First-principles data

Q: What does MACE-MPA-0 (machine-learned potential) give for MgHg3RhNi [C2/m]?
A: The cell volume per atom is 21 Å³ per atom.